Computed values

Formula & Symmetry & Case & Functional & Result & expt. \\
\hline
GeSiO4 & No. 20 & neutral silicon-on-germanium antisite (SiGe), cell size N_atoms = 24 & HSE06@PBE & computed largest E_g near the Fermi energy 6.615 eV; computed gap between the highest occupied and lowest unoccupied levels 6.615 eV & - \\
spinel Mg2SiO4 & - & neutral vacant magnesium site (VMg), cell size N_atoms = 56 & HSE06 hybrid DFT & computed largest E_g near the Fermi energy 5.487 eV; computed gap between the highest occupied and lowest unoccupied levels 0.000 eV; M_tot per cell 2 μ_B; largest atomic spin magnetic moment 0.223 μ_B & undoped Mg2SiO4 (forsterite, Pnma): band gap = 8.7 eV (300 K, normal-incidence specular reflectance) \\